Relaxed structures from a DFT study of these cases:
- an inhibitor layer of phenylphosphonic acid (bound by PhPO3H2 + OH* → PC6H6O3* + H2O) on methylated amorphous SiO2 (a model of SiOCH), with 2.8 Si-CH3 and 1.4 OH per nm²
- a full inhibitor layer of phenylphosphonic acid (bound by PhPO3H2 + OH* → PC6H6O3* + H2O) on methylated amorphous SiO2 (a model of SiOCH), with 2.8 Si-CH3 and 1.4 OH per nm²

They can include metastable forms and reference structures, such as a clean host or a free molecule. Learned potentials proposed many of the starting structures, and made any amorphous part.

A slab (C4H20O56Si29), relaxed in r2SCAN+rVV10 with the first 34 atoms held:
109
Lattice="12.0481 0 0 -0.1842 12.0409 0 0 0 32.5" pbc="T T F"
H 6.495 8.504 6
H 1.397 2.37 6.221
H 5.891 4.253 6.189
H 11.44 11.547 6.236
O 0.269 11.591 6.618
O 0.771 2.226 6.933
O 8.161 3.645 7.092
H 10.633 4.226 7.212
Si 6.606 3.958 7.436
Si 6.571 8.685 7.449
Si 0.771 0.764 7.654
O 7.192 10.182 7.744
H 2.94 4.14 7.884
Si 9.444 3.98 8.027
O 5.941 2.668 8.148
O 7.549 7.546 8.092
O 5.076 8.57 8.086
O 2.237 0.405 8.21
O 6.488 5.182 8.481
O 9.145 0.083 8.704
O 11.695 0.874 8.784
O 9.067 5.368 8.81
O 3.884 10.753 8.875
O 9.703 2.679 8.951
Si 7.654 6.183 8.968
Si 7.948 10.878 9.001
Si 3.326 0.06 9.347
Si 10.2 1.178 9.301
Si 4.285 9.267 9.312
O 8.806 9.659 9.647
O 2.968 8.441 9.835
O 6.863 11.426 10.101
O 5.329 9.28 10.562
O 2.308 11.819 10.685
Si 3.014 4.297 9.331
O 3.01 5.892 9.47
O 4.473 1.163 9.663
Si 5.367 2.515 9.669
O 4.382 3.744 9.99
O 1.8 3.596 10.151
O 7.307 6.465 10.517
Si 2.849 7.024 10.581
O 6.539 2.629 10.806
O 10.325 1.085 10.904
Si 9.202 9.482 11.212
O 1.409 6.793 11.292
O 10.681 10.03 11.475
O 11.729 3.255 11.551
O 4.137 7.032 11.582
Si 1.3 3.315 11.669
O 9.019 7.97 11.72
Si 7.092 11.467 11.715
Si 10.468 2.326 11.934
O 9.043 3.152 11.876
Si 4.968 8.402 11.918
Si 7.577 2.414 12.037
Si 7.674 7.093 11.953
Si 2.009 0.295 12.132
O 7.93 0.848 12.063
O 8.18 10.356 12.097
O 1.97 1.929 12.216
O 0.319 11.832 12.336
O 6.409 7.968 12.517
O 1.691 4.574 12.643
O 5.862 11.262 12.742
Si 1.161 6.121 12.755
Si 11.439 10.6 12.779
O 3.972 9.248 12.866
O 8.001 5.966 13.037
O 0.279 9.349 13.279
O 2.737 11.62 13.264
O 10.763 1.801 13.42
O 11.702 6.125 13.36
O 7.065 2.763 13.534
H 9.207 3.892 13.744
O 1.936 7.17 13.743
O 10.419 11.23 13.893
Si 3.355 10.28 13.957
Si 1.136 8.476 14.345
Si 5.963 11.25 14.409
Si 10.306 0.688 14.504
O 9.158 4.279 14.629
Si 8.5 5.775 14.579
H 7.051 9.119 14.722
H 8.275 10.38 14.714
O 8.765 1.016 14.827
O 6.216 0.733 14.921
Si 7.369 1.871 14.906
Si 11.303 6.48 14.94
O 2.257 9.507 14.88
O 4.531 10.712 14.949
O 9.713 6.808 14.955
C 7.272 10.135 15.052
H 6.216 5.516 15.428
O 0.061 7.856 15.381
C 7.105 6.068 15.736
H 6.857 7.131 15.736
H 11.42 4.169 15.779
O 11.125 0.867 15.888
H 11.932 0.367 16.017
H 0.88 5.059 16.062
C 11.838 5.131 16.069
H 7.251 10.154 16.144
C 7.228 2.779 16.492
H 6.343 3.414 16.512
H 8.105 3.378 16.713
H 7.354 5.788 16.76
H 11.532 5.347 17.095
H 7.109 2.027 17.275
